Computed values

With MACE-MPA-0 (machine-learned potential), we obtain for Pb2AlTaO6 in P4/mmm an elastic constant C44 of 105.3 GPa. Calculations on TaCrN<sub>2</sub> in P4/mmm with PET-OMat-S (machine-learned potential) yield an elastic constant C44 of 51.48 GPa, a Poisson's ratio (Hill average) of 0.333, a longitudinal speed of sound in a polycrystal of 6.085 km/s, a transverse speed of sound in a polycrystal of 3.047 km/s and an elastic Debye temperature of 473.4 K. With CHGNet 0.3.0 (machine-learned potential), we obtain for MgZn<sub>2</sub>O<sub>3</sub> in P3m1 an elastic constant C44 of 23.95 GPa, a Poisson's ratio (Hill average) of 0.377, a longitudinal speed of sound in a polycrystal of 5.812 km/s, a transverse speed of sound in a polycrystal of 2.587 km/s and an elastic Debye temperature of 375.8 K. With DFT-PBE, we obtain for BaZn2CTe in P3m1 an elastic constant C44 of 25.81 GPa, a Poisson's ratio (Hill average) of 0.341, a longitudinal speed of sound in a polycrystal of 3.517 km/s, a transverse speed of sound in a polycrystal of 1.726 km/s and an elastic Debye temperature of 203.6 K. Calculations on Li<sub>2</sub>AgSn in Fm-3m with DFT-PBE yield an elastic constant C44 of 40.85 GPa and a Poisson's ratio (Hill average) of 0.315. With EAM (force field), we obtain for FeCo<sub>2</sub>Ni in I4/mmm an elastic constant C44 of 108.1 GPa and a Poisson's ratio (Hill average) of 0.344. With revPBE+D3(BJ), we obtain for Ga3P2Sb in P3m1 (remark: doubtful) an elastic constant C44 of 34.58 GPa, a Poisson's ratio (Hill average) of 0.285, a Vickers hardness (empirical estimate) of 5.257 GPa, a longitudinal speed of sound in a polycrystal of 4.950 km/s, a transverse speed of sound in a polycrystal of 2.713 km/s and an elastic Debye temperature of 316.7 K. With DFT-PBEsol, we obtain for LuSc<sub>4</sub>N<sub>5</sub> in I4/m (remark: doubtful) an elastic constant C44 of 164.9 GPa, a Poisson's ratio (Hill average) of 0.187, a longitudinal speed of sound in a polycrystal of 8.314 km/s, a transverse speed of sound in a polycrystal of 5.159 km/s and an elastic Debye temperature of 749.9 K. With PET-OMAD-S+D3(BJ) (machine-learned potential), we obtain for CuAu-ordered InGaSb2 in P-4m2 an elastic constant C44 of 30.80 GPa, a Poisson's ratio (Hill average) of 0.300, a Vickers hardness (empirical estimate) of 3.504 GPa, a longitudinal speed of sound in a polycrystal of 3.727 km/s, a transverse speed of sound in a polycrystal of 1.991 km/s and an elastic Debye temperature of 212.3 K. With MACE-MPA-0 (machine-learned potential), we obtain for Mg<sub>2</sub>LiSc<sub>3</sub>In<sub>2</sub> in P-4m2 an elastic constant C44 of 54.97 GPa. With MACE-MPA-0 (machine-learned potential), we obtain for Fe<sub>3</sub>Mn<sub>6</sub>GeSi<sub>2</sub> in P-3m1 an elastic constant C44 of 62.18 GPa. With MACE-MPA-0 (machine-learned potential), we obtain for In4P3As in R-3m an elastic constant C44 of 38.33 GPa, a Poisson's ratio (Hill average) of 0.309, a longitudinal speed of sound in a polycrystal of 4.434 km/s, a transverse speed of sound in a polycrystal of 2.331 km/s and an elastic Debye temperature of 278.4 K. With PET-OMat-S (machine-learned potential), we obtain for AuInSn2 in P-3m1 an elastic constant C44 of 9.78 GPa, a Poisson's ratio (Hill average) of 0.394, a longitudinal speed of sound in a polycrystal of 2.194 km/s, a transverse speed of sound in a polycrystal of 0.919 km/s and an elastic Debye temperature of 101.4 K. With DFT (LDA), we obtain for AuIn<sub>2</sub> in Fm-3m an elastic constant C44 of 24.62 GPa. Calculations on Pb<sub>6</sub>SnSe<sub>7</sub> in R-3 with DFT-PBE yield an elastic constant C44 of 41.63 GPa, a Poisson's ratio (Hill average) of 0.246, a longitudinal speed of sound in a polycrystal of 3.349 km/s, a transverse speed of sound in a polycrystal of 1.944 km/s and an elastic Debye temperature of 207.3 K. With SevenNet-l3i5 (machine-learned potential), we obtain for Al<sub>4</sub>PAsSb<sub>2</sub> in R3m an elastic constant C44 of 23.23 GPa, a Poisson's ratio (Hill average) of 0.304, a Vickers hardness (empirical estimate) of 3.863 GPa, a longitudinal speed of sound in a polycrystal of 4.990 km/s, a transverse speed of sound in a polycrystal of 2.649 km/s and an elastic Debye temperature of 297.3 K.